Simulation summary

Sn2S3Se (space group Pmc21) was studied in PBE+D3(BJ), where its volume equals 23.4 Å³/atom.
Co2PtSi6 (space group P-3m1) was studied in PET-OMat-S (machine-learned potential), where its volume equals 13.9 Å³/atom.
Within MACE-MPA-0 (machine-learned potential), tetragonal RuHfCa₂O₆ (space group I4/m, #87) is found to have a volume of 12.5 Å³/atom.
Within GGA-PBEsol, trigonal Zr₂HfCN₂ (space group P3̄m1, #164) is found to have a volume of 12.0 Å³/atom.